Relaxed structures from a DFT study of an O vacancy near the interface of SiO2 on Si(110)

They can include metastable forms and reference structures, such as a clean host or a free molecule. Learned potentials proposed many of the starting structures, and made any amorphous part.

A reaction's end (H8O72Si152), relaxed in r2SCAN:
232
Lattice="10.8886 0 0 0 11.5491 0 -0.1241 0.8352 31.0585" pbc="T T T"
Si 1.54 4.099 0.532
Si 1.513 0.319 0.603
Si 7.933 2.169 0.642
Si 7.975 6.092 0.613
Si 2.881 6.052 0.677
Si 1.451 7.903 0.668
Si 2.738 9.873 0.705
Si 6.639 0.216 0.845
Si 2.916 2.201 0.773
Si 6.682 4.147 0.842
Si 6.703 8.045 0.843
Si 8.084 9.938 0.794
Si 9.511 2.211 2.442
Si 0.038 4.127 2.429
Si 9.525 6.05 2.437
Si 0.021 0.307 2.485
Si 0.004 7.967 2.546
Si 9.55 9.917 2.614
Si 4.079 6.053 2.699
Si 4.002 9.893 2.696
Si 5.354 0.259 2.772
Si 4.062 2.217 2.792
Si 5.41 4.133 2.778
Si 5.396 8.004 2.766
Si 1.297 0.295 4.504
Si 8.19 2.209 4.46
Si 1.29 4.141 4.474
Si 8.193 6.055 4.451
Si 1.3 7.976 4.531
Si 6.823 0.283 4.584
Si 2.64 2.22 4.618
Si 6.84 4.135 4.597
Si 2.658 6.058 4.558
Si 6.832 7.983 4.597
Si 2.64 9.909 4.581
Si 8.187 9.912 4.553
Si 9.499 2.212 6.432
Si 10.85 4.143 6.428
Si 9.495 6.067 6.427
Si 5.424 0.293 6.484
Si 10.856 0.291 6.456
Si 4.055 2.219 6.497
Si 5.432 4.139 6.489
Si 4.057 6.059 6.465
Si 5.424 7.986 6.49
Si 10.855 7.984 6.473
Si 4.054 9.915 6.475
Si 9.506 9.913 6.492
Si 1.337 0.293 8.386
Si 6.768 0.294 8.412
Si 2.697 2.22 8.413
Si 8.132 2.218 8.371
Si 1.331 4.143 8.362
Si 6.771 4.143 8.413
Si 2.701 6.065 8.393
Si 8.126 6.072 8.36
Si 1.341 7.989 8.394
Si 6.763 7.993 8.425
Si 2.702 9.917 8.411
Si 8.127 9.916 8.404
Si -0.034 0.294 10.313
Si 5.41 0.295 10.337
Si 4.046 2.22 10.339
Si 9.492 2.219 10.303
Si 5.409 4.145 10.333
Si -0.04 4.15 10.286
Si 4.049 6.071 10.328
Si 9.49 6.078 10.283
Si -0.026 7.996 10.32
Si 9.498 9.916 10.318
Si 5.409 7.998 10.357
Si 4.046 9.922 10.353
Si 2.662 2.223 12.244
Si 8.133 2.22 12.242
Si 6.777 4.149 12.244
Si 1.311 4.156 12.219
Si 2.679 6.079 12.244
Si 8.132 6.081 12.213
Si 8.152 9.917 12.25
Si 6.781 11.834 12.25
Si 1.321 8.004 12.265
Si 6.769 8.011 12.288
Si 2.681 9.931 12.283
Si 1.308 11.844 12.257
Si 4.049 2.207 14.137
Si -0.042 4.147 14.147
Si 5.383 4.143 14.141
Si 9.485 6.087 14.134
Si 9.493 2.221 14.173
Si 4.059 6.095 14.153
Si -0.023 7.994 14.21
Si 5.387 8.029 14.219
Si 4.011 9.944 14.242
Si 9.492 9.915 14.191
Si -0.042 11.849 14.199
Si 5.407 11.854 14.161
Si 1.446 4.115 15.976
Si 6.747 4.139 16.039
Si 8.04 6.095 15.989
Si 2.761 2.18 16.088
Si 8.173 2.265 16.12
Si 2.733 6.054 16.082
Si 8.054 9.948 16.062
Si 6.757 11.897 16.084
Si 1.313 7.971 16.172
Si 6.677 8.03 16.196
Si 2.633 9.935 16.198
Si 1.279 11.896 16.161
Si 9.485 5.991 17.793
Si 0.133 4.225 17.852
Si 4.108 2.181 18.035
Si 5.518 4.053 18.042
Si 4.07 5.943 18.031
Si 10.668 8.011 17.987
Si 9.404 10.017 17.953
Si 5.428 11.784 18.025
Si 9.484 2.462 18.114
Si 10.765 11.93 18.104
Si 5.257 7.943 18.161
Si 3.945 9.974 18.183
O 8.602 5.496 19.116
H 3.203 2.217 19.224
O 6.581 3.851 19.312
O 0.973 4.375 19.281
O 6.433 11.688 19.33
O 3.119 5.916 19.374
O 8.53 10.064 19.355
O 0.803 11.67 19.44
Si 8.196 3.96 19.538
O 3.051 10.29 19.549
O 6.09 7.675 19.577
Si 1.872 5.346 20.22
Si 0.226 7.937 20.274
Si 7.433 10.823 20.257
Si 1.696 10.68 20.368
O 1.015 6.6 20.768
O 0.964 9.297 20.757
H 9.782 7.927 20.9
O 8.608 3.849 21.098
Si 6.101 8.165 21.109
O 6.688 9.673 21.114
O 8.099 11.88 21.285
O 2.403 4.516 21.489
H 4.68 11.134 21.715
O 4.614 8.229 21.769
O 1.893 11.439 21.766
H 4.746 11.859 21.851
O 6.938 7.151 22.069
O 4.89 3.932 22.268
O 3.022 2.094 22.36
Si 3.298 3.676 22.508
Si 8.799 4.514 22.559
O 9.178 6.098 22.611
O 6.534 1.937 22.747
Si 7.686 0.809 22.777
Si 2.043 0.959 22.96
Si 8.111 7.177 23.202
Si 6.058 3.388 23.264
O 9.996 3.74 23.303
O 7.362 4.341 23.308
Si 4.449 8.326 23.38
O 8.431 8.771 23.409
O 0.67 1.65 23.454
O 8.979 1.334 23.555
O 7.083 11.105 23.561
O 3.217 9.276 23.767
Si 10.194 2.288 23.992
O 4.117 6.849 23.98
O 5.836 8.889 24.014
O 2.944 4.042 24.055
Si 7.265 9.641 24.169
O 2.677 11.771 24.26
H 0.393 9.172 24.587
O 0.792 10.043 24.625
O 5.391 3.329 24.751
O 7.88 6.718 24.76
Si 2.39 10.254 24.76
Si 3.941 3.798 25.32
Si 3.62 6.687 25.519
O 10.125 2.483 25.604
O 2.016 6.942 25.622
O 7.629 9.841 25.734
O 10.299 7.122 25.892
Si 8.827 6.425 26.045
O 9.092 4.836 26.148
O 4.028 5.226 26.085
H 6.75 12.202 26.201
O 3.347 2.662 26.292
O 4.382 7.836 26.349
O 2.877 10.017 26.292
Si 0.815 7.007 26.701
Si 6.817 10.843 26.738
Si 9.478 3.395 26.771
O 5.339 10.259 26.933
Si 4.094 9.268 27.049
O 8.138 2.766 27.437
O 8.12 7.015 27.374
O 1.414 1.288 27.549
O 0.883 5.719 27.646
Si 2.693 2.26 27.705
O 1.022 8.27 27.674
O 10.5 3.54 28.022
O 7.513 10.856 28.196
O 9.9 12.014 28.33
O 2.212 3.611 28.468
O 9.708 9.413 28.499
O 3.764 1.461 28.624
Si 0.824 4.433 28.598
O 3.874 8.893 28.611
O 7.396 4.946 28.705
Si 0.58 12.107 28.725
Si 7.46 3.348 28.789
Si 7.424 6.546 28.753
O 5.914 7.133 28.846
Si 0.383 9.163 28.841
O 5.935 2.844 28.87
O 1.145 10.595 28.896
Si 8.958 10.801 28.869
Si 4.772 7.991 29.619
Si 4.814 2.046 29.702
O 8.312 2.914 30.11
O 0.597 4.856 30.143
O 8.302 6.992 30.057
O 0.711 1.32 30.153
O 0.5 8.501 30.309
O 3.774 6.999 30.427
O 8.857 10.899 30.475
O 5.539 0.885 30.561
O 5.53 8.997 30.629
H 3.556 10.707 30.622
O 4.009 3.026 30.707
H 5.595 5.028 30.77

A reaction's end (H8O72Si152), relaxed in r2SCAN:
232
Lattice="10.8886 0 0 0 11.5491 0 -0.1241 0.8352 31.0585" pbc="T T T"
Si 1.536 4.098 0.532
Si 1.51 0.319 0.602
Si 7.93 2.17 0.641
Si 7.973 6.094 0.612
Si 2.878 6.051 0.677
Si 1.449 7.903 0.667
Si 2.736 9.874 0.705
Si 6.636 0.218 0.843
Si 2.913 2.201 0.773
Si 6.68 4.148 0.841
Si 6.7 8.046 0.845
Si 8.081 9.938 0.794
Si 9.509 2.211 2.442
Si 0.035 4.128 2.429
Si 9.523 6.052 2.438
Si 0.018 0.307 2.484
Si 0.002 7.968 2.545
Si 9.548 9.918 2.613
Si 4.076 6.053 2.699
Si 3.999 9.893 2.696
Si 5.352 0.259 2.77
Si 4.061 2.218 2.792
Si 5.408 4.134 2.778
Si 5.393 8.005 2.766
Si 1.295 0.296 4.503
Si 8.187 2.21 4.459
Si 1.288 4.142 4.473
Si 8.191 6.056 4.451
Si 1.298 7.978 4.531
Si 6.82 0.284 4.583
Si 2.638 2.221 4.617
Si 6.838 4.136 4.597
Si 2.656 6.058 4.559
Si 6.83 7.984 4.597
Si 2.637 9.91 4.581
Si 8.184 9.913 4.552
Si 9.497 2.213 6.432
Si 10.848 4.144 6.426
Si 9.494 6.068 6.427
Si 5.422 0.294 6.484
Si 10.854 0.292 6.456
Si 4.053 2.22 6.496
Si 5.43 4.14 6.488
Si 4.054 6.06 6.465
Si 5.422 7.988 6.49
Si 10.854 7.985 6.473
Si 4.052 9.916 6.475
Si 9.504 9.914 6.491
Si 1.335 0.294 8.385
Si 6.766 0.295 8.412
Si 2.695 2.221 8.412
Si 8.13 2.219 8.371
Si 1.329 4.144 8.36
Si 6.77 4.144 8.412
Si 2.699 6.066 8.394
Si 8.125 6.073 8.359
Si 1.339 7.991 8.394
Si 6.761 7.994 8.424
Si 2.7 9.919 8.412
Si 8.125 9.918 8.403
Si -0.036 0.296 10.312
Si 5.409 0.297 10.337
Si 4.045 2.222 10.338
Si 9.49 2.221 10.304
Si 5.408 4.147 10.332
Si -0.042 4.152 10.284
Si 4.048 6.072 10.328
Si 9.489 6.08 10.283
Si -0.027 7.998 10.322
Si 9.496 9.918 10.317
Si 5.407 8 10.356
Si 4.045 9.923 10.353
Si 2.661 2.224 12.242
Si 8.131 2.221 12.243
Si 1.31 4.158 12.216
Si 6.774 4.151 12.244
Si 2.678 6.08 12.245
Si 8.13 6.083 12.212
Si 8.149 9.919 12.248
Si 1.321 8.006 12.267
Si 6.766 8.012 12.286
Si 2.681 9.933 12.285
Si 1.308 11.846 12.255
Si 6.779 11.836 12.251
Si 4.047 2.208 14.137
Si 5.381 4.144 14.142
Si -0.044 4.15 14.141
Si 9.484 6.09 14.132
Si 9.492 2.224 14.172
Si 4.057 6.097 14.156
Si -0.024 7.997 14.212
Si 5.385 8.031 14.217
Si 4.01 9.947 14.245
Si 9.492 9.917 14.187
Si -0.043 11.851 14.195
Si 5.407 11.857 14.166
Si 1.442 4.12 15.969
Si 6.75 4.141 16.038
Si 8.042 6.098 15.988
Si 2.752 2.183 16.084
Si 8.181 2.269 16.125
Si 2.729 6.059 16.087
Si 8.055 9.95 16.057
Si 6.764 11.903 16.087
Si 1.308 7.974 16.179
Si 6.68 8.033 16.189
Si 2.631 9.936 16.202
Si 1.273 11.894 16.158
Si 0.135 4.231 17.848
Si 9.482 5.993 17.796
Si 4.099 2.189 18.028
Si 5.515 4.057 18.037
Si 4.078 5.954 18.031
Si 10.666 8.011 18.002
Si 9.389 10.01 17.959
Si 5.426 11.798 18.022
Si 9.489 2.462 18.125
Si 10.762 11.915 18.103
Si 5.268 7.951 18.154
Si 3.956 9.979 18.18
O 8.596 5.497 19.116
H 3.198 2.221 19.22
O 6.575 3.85 19.306
O 0.999 4.403 19.259
O 8.487 10.057 19.345
O 6.409 11.717 19.348
O 3.143 5.94 19.386
O 0.817 11.627 19.422
Si 8.188 3.962 19.542
O 6.099 7.69 19.573
O 3.086 10.293 19.561
Si 1.894 5.356 20.218
Si 0.244 7.937 20.288
Si 7.408 10.832 20.256
Si 1.724 10.67 20.371
O 1.027 6.596 20.782
O 1.002 9.286 20.772
H -0.008 1.916 20.851
H 0.206 2.625 20.883
H 9.803 7.939 20.922
O 8.582 3.864 21.105
Si 6.095 8.174 21.108
O 6.638 9.701 21.119
O 8.105 11.873 21.28
O 2.417 4.501 21.475
O 4.609 8.2 21.77
O 1.914 11.449 21.761
O 6.954 7.167 22.057
O 4.907 3.936 22.271
O 3.049 2.087 22.367
Si 3.315 3.673 22.505
Si 8.8 4.51 22.57
O 9.182 6.095 22.624
O 6.55 1.936 22.746
Si 7.699 0.806 22.774
Si 2.068 0.957 22.969
Si 8.117 7.184 23.201
Si 6.067 3.382 23.27
O 10.006 3.727 23.292
O 7.372 4.333 23.335
Si 4.45 8.309 23.381
O 8.435 8.778 23.407
O 9.007 1.314 23.539
O 0.705 1.643 23.506
O 7.08 11.108 23.558
O 3.213 9.252 23.767
Si 10.209 2.279 23.994
O 2.951 4.045 24.048
O 4.127 6.834 23.988
O 5.836 8.886 24.007
Si 7.263 9.642 24.166
O 2.716 11.753 24.252
H 0.385 9.193 24.587
O 0.8 10.057 24.617
O 5.39 3.314 24.753
O 7.878 6.73 24.759
Si 2.4 10.244 24.756
Si 3.94 3.79 25.317
Si 3.623 6.676 25.526
O 10.111 2.483 25.603
O 2.019 6.934 25.626
O 7.626 9.842 25.731
O 10.3 7.125 25.89
Si 8.826 6.43 26.043
O 9.089 4.84 26.144
O 4.029 5.215 26.091
H 6.743 12.201 26.204
O 3.337 2.655 26.284
O 2.877 10.004 26.29
O 4.385 7.826 26.355
Si 0.815 7.007 26.701
Si 6.813 10.841 26.738
Si 9.471 3.399 26.769
O 5.338 10.252 26.934
Si 4.094 9.259 27.051
O 8.131 2.771 27.435
O 8.12 7.019 27.374
O 1.409 1.287 27.548
O 0.875 5.722 27.65
Si 2.688 2.26 27.701
O 1.022 8.272 27.671
O 10.494 3.541 28.019
O 7.511 10.853 28.196
O 9.896 12.013 28.331
O 2.206 3.612 28.461
O 9.707 9.412 28.497
O 3.761 1.464 28.62
Si 0.818 4.432 28.596
O 3.87 8.889 28.614
O 7.396 4.95 28.706
Si 0.576 12.107 28.725
Si 7.456 3.351 28.788
Si 7.425 6.55 28.753
O 5.915 7.136 28.847
Si 0.383 9.163 28.84
O 5.929 2.85 28.87
O 1.142 10.595 28.896
Si 8.955 10.799 28.868
Si 4.771 7.989 29.622
Si 4.81 2.05 29.7
O 8.308 2.914 30.109
O 0.593 4.851 30.143
O 8.303 6.996 30.058
O 0.708 1.321 30.152
O 0.5 8.499 30.306
O 3.774 6.996 30.429
O 8.855 10.895 30.474
O 5.536 0.889 30.558
O 5.526 8.998 30.631
H 3.554 10.709 30.622
O 4.003 3.028 30.704
H 5.593 5.028 30.77

A reaction's end (H8O72Si152), relaxed in r2SCAN:
232
Lattice="10.8886 0 0 0 11.5491 0 -0.1241 0.8352 31.0585" pbc="T T T"
Si 1.53 4.096 0.526
Si 1.514 0.325 0.604
Si 7.935 2.167 0.619
Si 7.967 6.089 0.624
Si 2.869 6.051 0.673
Si 1.444 7.905 0.664
Si 2.733 9.874 0.702
Si 6.638 0.217 0.832
Si 2.921 2.206 0.766
Si 6.679 4.141 0.842
Si 6.697 8.043 0.849
Si 8.08 9.935 0.797
Si 9.507 2.204 2.433
Si 0.036 4.119 2.43
Si 9.524 6.043 2.442
Si 0.02 0.303 2.484
Si 0 7.961 2.544
Si 9.548 9.913 2.615
Si 4.074 6.044 2.694
Si 3.999 9.889 2.691
Si 5.355 0.254 2.763
Si 4.061 2.212 2.79
Si 5.409 4.125 2.78
Si 5.389 7.997 2.768
Si 1.296 0.285 4.503
Si 8.188 2.198 4.455
Si 1.289 4.129 4.475
Si 8.192 6.044 4.455
Si 1.3 7.966 4.528
Si 6.821 0.273 4.58
Si 2.64 2.208 4.619
Si 6.838 4.124 4.601
Si 2.658 6.045 4.557
Si 6.83 7.972 4.596
Si 2.639 9.9 4.578
Si 8.184 9.901 4.553
Si 9.497 2.197 6.43
Si 10.85 4.126 6.431
Si 9.495 6.05 6.43
Si 5.425 0.277 6.483
Si 10.855 0.276 6.454
Si 4.056 2.204 6.5
Si 5.434 4.123 6.497
Si 4.056 6.042 6.464
Si 5.425 7.969 6.491
Si 10.856 7.968 6.471
Si 4.055 9.899 6.472
Si 9.505 9.898 6.491
Si 1.339 0.273 8.38
Si 6.769 0.274 8.412
Si 2.698 2.201 8.416
Si 8.134 2.198 8.373
Si 1.332 4.121 8.366
Si 6.773 4.122 8.426
Si 2.701 6.043 8.392
Si 8.13 6.049 8.366
Si 1.342 7.969 8.392
Si 6.765 7.971 8.425
Si 2.703 9.896 8.406
Si 8.128 9.896 8.404
Si 4.046 2.199 10.346
Si 9.496 2.194 10.306
Si -0.032 4.121 10.296
Si 4.05 6.043 10.326
Si 9.5 6.048 10.287
Si -0.023 7.971 10.321
Si 4.049 9.895 10.346
Si 9.498 9.893 10.319
Si -0.028 11.818 10.307
Si 5.406 11.823 10.334
Si 5.414 4.12 10.353
Si 5.41 7.97 10.355
Si 8.137 2.19 12.246
Si 1.312 4.123 12.239
Si 2.685 6.041 12.243
Si 8.145 6.045 12.216
Si 8.135 9.896 12.243
Si 1.319 11.816 12.246
Si 6.771 11.818 12.247
Si 2.673 2.199 12.261
Si 6.781 4.122 12.274
Si 1.326 7.971 12.265
Si 6.78 7.965 12.278
Si 2.689 9.896 12.278
Si 9.486 6.051 14.144
Si 4.05 2.203 14.17
Si 9.486 2.187 14.184
Si -0.052 4.109 14.167
Si 5.419 4.11 14.206
Si 4.053 6.041 14.161
Si -0.047 7.982 14.19
Si 5.411 7.96 14.209
Si 4.071 9.884 14.201
Si 9.479 9.895 14.173
Si -0.031 11.816 14.179
Si 5.404 11.833 14.165
Si 2.618 6.047 16.021
Si 8.072 6.044 16.022
Si 1.418 11.801 16.048
Si 2.749 2.199 16.121
Si 1.328 4.093 16.076
Si 1.3 7.993 16.129
Si 2.735 9.87 16.146
Si 8.057 9.891 16.056
Si 6.768 11.847 16.076
Si 8.186 2.189 16.153
Si 6.759 4.099 16.158
Si 6.689 7.97 16.197
Si 9.454 6.054 17.886
Si 9.437 9.95 17.923
Si 0.076 11.714 17.934
Si 9.69 2.108 18.02
Si 0.003 4.155 18.022
Si 3.895 6.046 17.954
Si 10.735 7.991 18
Si 5.454 11.817 18.02
Si 4.111 2.205 18.077
Si 5.338 4.22 18.077
Si 5.245 7.942 18.144
Si 4.009 9.983 18.161
H 8.188 3.694 18.605
O 8.419 6.062 19.206
H 8.949 1.887 19.291
H 3.195 2.158 19.257
O 2.951 6.012 19.305
O 8.58 10.136 19.327
O 6.446 11.727 19.336
O 0.93 4.301 19.391
O 0.903 11.529 19.352
O 6.146 4.526 19.515
Si 7.76 4.635 19.631
O 6.015 7.66 19.588
O 3.17 10.247 19.568
Si 1.823 5.351 20.248
Si 7.459 10.849 20.238
Si 0.254 7.949 20.309
Si 1.797 10.629 20.356
O 0.916 6.553 20.833
O 1.101 9.241 20.797
H 9.802 8.046 20.912
O 8.374 4.209 21.056
Si 6.091 8.189 21.104
O 6.69 9.69 21.064
O 8.107 11.878 21.305
O 2.484 4.571 21.483
O 1.963 11.464 21.719
O 4.621 8.256 21.793
O 6.964 7.193 22.063
O 3.059 2.122 22.342
O 4.929 3.972 22.315
Si 3.337 3.703 22.513
Si 8.746 4.612 22.576
O 6.592 2.002 22.747
O 9.197 6.171 22.729
Si 7.685 0.82 22.786
Si 2.068 0.984 22.921
O 9.942 3.687 23.114
Si 8.101 7.261 23.238
Si 6.082 3.42 23.317
O 0.679 1.674 23.387
O 7.372 4.389 23.422
Si 4.442 8.348 23.4
O 8.411 8.856 23.417
O 8.996 1.273 23.587
O 6.992 11.149 23.553
O 3.209 9.298 23.78
Si 10.189 2.297 23.919
O 4.108 6.868 23.991
O 5.826 8.906 24.046
O 2.95 4.051 24.057
Si 7.232 9.701 24.185
O 2.677 11.8 24.236
H 0.372 9.226 24.638
O 0.786 10.091 24.624
O 5.388 3.319 24.79
O 7.839 6.826 24.798
Si 2.385 10.291 24.76
Si 3.933 3.807 25.332
O 10.134 2.583 25.521
Si 3.604 6.699 25.526
O 1.998 6.946 25.622
O 7.621 9.923 25.739
O 10.287 7.173 25.904
O 9.071 4.894 26.117
O 4.018 5.24 26.092
Si 8.808 6.486 26.055
H 6.698 0.707 26.256
O 3.324 2.675 26.296
O 2.873 10.057 26.293
O 4.352 7.855 26.36
Si 9.474 3.448 26.72
Si 0.805 7.038 26.706
Si 6.793 10.889 26.765
O 5.33 10.269 26.951
Si 4.075 9.289 27.058
O 8.143 2.801 27.394
O 8.119 7.051 27.401
O 1.393 1.31 27.555
Si 2.675 2.279 27.71
O 0.868 5.765 27.671
O 1.03 8.311 27.663
O 10.495 3.575 27.973
O 7.5 10.879 28.218
O 9.885 12.033 28.339
O 2.197 3.636 28.465
O 9.704 9.43 28.491
O 3.748 1.478 28.624
Si 0.808 4.456 28.591
O 3.86 8.911 28.621
O 7.38 4.956 28.688
Si 0.564 12.128 28.733
O 5.94 2.836 28.845
Si 7.461 3.357 28.759
Si 7.412 6.556 28.763
O 5.901 7.143 28.849
Si 0.38 9.185 28.84
O 1.135 10.619 28.907
Si 8.951 10.813 28.876
Si 4.759 8 29.622
Si 4.815 2.055 29.691
O 8.311 2.922 30.083
O 0.571 4.848 30.144
O 8.291 6.988 30.069
O 0.699 1.341 30.16
O 0.496 8.508 30.3
O 3.761 7.003 30.422
O 5.534 0.89 30.549
O 8.864 10.893 30.484
O 5.521 8.998 30.637
H 3.552 10.708 30.619
O 4.017 3.038 30.701
H 5.592 5.035 30.772

A reaction's end (H8O72Si152), relaxed in HSE06:
232
Lattice="10.8886 0 0 0 11.5491 0 -0.1241 0.8352 31.0585" pbc="T T T"
Si 1.541 4.095 0.547
Si 1.52 0.316 0.635
Si 7.972 6.095 0.629
Si 7.933 2.175 0.67
Si 2.881 6.052 0.691
Si 1.454 7.904 0.69
Si 2.741 9.871 0.74
Si 2.918 2.201 0.798
Si 8.071 9.942 0.809
Si 6.634 0.225 0.867
Si 6.682 4.15 0.867
Si 6.697 8.044 0.861
Si 0.036 4.129 2.442
Si 0.018 0.307 2.505
Si 9.512 2.212 2.464
Si 9.524 6.051 2.452
Si 0 7.967 2.56
Si 9.548 9.918 2.622
Si 4.078 6.052 2.713
Si 4.004 9.892 2.724
Si 5.352 0.26 2.794
Si 4.067 2.22 2.813
Si 5.411 4.136 2.801
Si 5.393 8.003 2.783
Si 1.297 0.295 4.517
Si 8.19 2.21 4.475
Si 1.289 4.143 4.483
Si 8.194 6.056 4.462
Si 1.299 7.977 4.542
Si 6.826 0.284 4.598
Si 2.637 2.222 4.63
Si 6.843 4.136 4.614
Si 2.656 6.059 4.568
Si 6.834 7.983 4.608
Si 2.637 9.91 4.599
Si 8.187 9.912 4.561
Si 9.501 2.213 6.441
Si 10.85 4.144 6.434
Si 9.497 6.068 6.433
Si 5.424 0.294 6.492
Si 10.855 0.291 6.465
Si 4.056 2.22 6.503
Si 5.431 4.14 6.497
Si 4.057 6.06 6.47
Si 5.424 7.987 6.497
Si 10.855 7.985 6.48
Si 4.056 9.916 6.485
Si 9.507 9.913 6.497
Si 1.339 0.293 8.388
Si 6.769 0.295 8.415
Si 2.697 2.22 8.414
Si 8.131 2.219 8.373
Si 1.333 4.144 8.362
Si 6.773 4.144 8.415
Si 2.702 6.066 8.395
Si 8.126 6.073 8.36
Si 1.344 7.991 8.395
Si 6.764 7.994 8.427
Si 2.703 9.918 8.416
Si 8.126 9.917 8.404
Si -0.034 0.295 10.31
Si 5.411 0.296 10.335
Si 4.048 2.221 10.336
Si 9.494 2.22 10.3
Si 5.409 4.146 10.329
Si -0.039 4.152 10.282
Si 4.051 6.072 10.325
Si 9.492 6.079 10.278
Si -0.025 7.997 10.317
Si 9.5 9.917 10.314
Si 5.41 7.999 10.356
Si 4.049 9.922 10.352
Si 2.661 2.223 12.233
Si 8.134 2.221 12.233
Si 1.313 4.158 12.211
Si 6.779 4.151 12.234
Si 2.68 6.08 12.236
Si 8.133 6.082 12.204
Si 8.153 9.918 12.243
Si 1.311 11.843 12.248
Si 6.784 11.835 12.242
Si 1.324 8.006 12.256
Si 6.771 8.012 12.283
Si 2.683 9.931 12.277
Si 4.051 2.207 14.12
Si -0.041 4.149 14.135
Si 5.382 4.144 14.125
Si 4.062 6.098 14.141
Si 9.489 6.089 14.118
Si 5.408 11.855 14.149
Si 9.498 2.222 14.156
Si -0.021 7.996 14.196
Si 5.39 8.031 14.21
Si 4.013 9.946 14.232
Si 9.494 9.914 14.18
Si -0.041 11.849 14.184
Si 1.453 4.117 15.957
Si 6.758 4.138 16.009
Si 8.041 6.098 15.966
Si 8.054 9.948 16.047
Si 2.764 2.181 16.067
Si 8.179 2.265 16.098
Si 2.734 6.059 16.065
Si 1.28 11.9 16.142
Si 6.763 11.898 16.065
Si 1.313 7.973 16.156
Si 6.677 8.03 16.187
Si 2.63 9.938 16.181
Si 0.141 4.23 17.832
Si 9.487 5.989 17.765
Si 9.404 10.023 17.939
Si 4.12 2.182 18.004
Si 5.529 4.051 18.005
Si 4.078 5.936 18.007
Si 10.661 8.012 17.965
Si 5.433 11.782 18.003
Si 9.492 2.47 18.086
Si 10.765 11.938 18.082
Si 5.25 7.943 18.151
Si 3.94 9.98 18.164
O 8.604 5.493 19.083
H 3.221 2.226 19.194
O 6.588 3.849 19.272
O 0.974 4.381 19.261
O 8.538 10.081 19.342
O 6.432 11.679 19.308
O 3.142 5.878 19.354
O 0.804 11.683 19.415
Si 8.198 3.962 19.508
O 3.048 10.309 19.524
O 6.069 7.677 19.572
Si 1.884 5.341 20.198
Si 0.239 7.937 20.246
Si 7.43 10.824 20.241
Si 1.692 10.69 20.342
O 1.048 6.612 20.73
O 0.966 9.303 20.713
H 9.805 7.912 20.891
O 8.599 3.856 21.069
Si 6.104 8.164 21.104
O 6.69 9.669 21.091
O 8.079 11.882 21.278
O 2.395 4.518 21.479
H 4.678 11.175 21.671
O 1.867 11.437 21.75
O 4.626 8.227 21.778
H 4.731 11.905 21.789
O 6.948 7.155 22.059
O 2.974 2.092 22.344
O 4.868 3.898 22.257
Si 3.276 3.666 22.499
Si 8.776 4.502 22.537
O 9.167 6.081 22.606
Si 7.67 0.79 22.775
O 6.525 1.922 22.76
Si 2.01 0.951 22.949
Si 8.112 7.167 23.201
Si 6.04 3.374 23.254
O 9.954 3.71 23.287
O 7.334 4.337 23.273
Si 4.459 8.322 23.386
O 8.438 8.757 23.409
O 0.639 1.632 23.456
O 7.065 11.08 23.544
O 8.96 1.3 23.565
O 3.245 9.292 23.769
Si 10.163 2.27 23.993
O 2.935 4.031 24.046
O 4.095 6.855 23.985
O 5.853 8.857 24.023
Si 7.272 9.626 24.166
O 2.659 11.771 24.244
H 0.431 9.142 24.577
O 0.814 10.016 24.633
O 5.379 3.328 24.743
O 7.892 6.71 24.76
Si 2.406 10.256 24.759
Si 3.93 3.794 25.31
Si 3.605 6.685 25.523
O 10.096 2.482 25.601
O 2.004 6.937 25.642
O 7.644 9.847 25.722
O 10.294 7.113 25.92
O 4.017 5.222 26.071
Si 8.821 6.42 26.057
O 9.081 4.833 26.159
H 6.739 12.197 26.191
O 3.34 2.664 26.289
O 2.907 10.029 26.286
O 4.37 7.827 26.355
Si 0.81 7.012 26.725
Si 6.83 10.84 26.729
Si 9.475 3.397 26.779
O 5.366 10.234 26.939
Si 4.108 9.263 27.051
O 8.107 7.007 27.383
O 8.147 2.772 27.47
O 1.43 1.289 27.581
Si 2.703 2.27 27.711
O 0.886 5.74 27.686
O 1.016 8.282 27.685
O 10.515 3.55 28.01
O 7.539 10.868 28.178
O 9.919 12.016 28.364
O 2.219 3.623 28.461
O 9.717 9.421 28.531
O 3.786 1.487 28.625
Si 0.831 4.436 28.607
O 3.89 8.893 28.614
O 7.403 4.95 28.732
Si 7.472 3.356 28.82
Si 7.422 6.547 28.77
Si 0.597 12.106 28.755
O 5.949 2.856 28.909
O 5.912 7.127 28.865
Si 0.392 9.169 28.862
O 1.157 10.595 28.919
Si 8.965 10.809 28.883
Si 4.772 7.99 29.631
Si 4.817 2.061 29.723
O 8.32 2.929 30.144
O 8.294 6.995 30.076
O 0.729 1.31 30.183
O 0.608 4.835 30.157
O 0.516 8.507 30.327
O 3.767 7.009 30.439
O 8.825 10.905 30.483
O 5.531 0.901 30.587
O 5.53 8.988 30.645
O 3.998 3.03 30.722
H 3.561 10.707 30.659
H 5.592 5.026 30.8
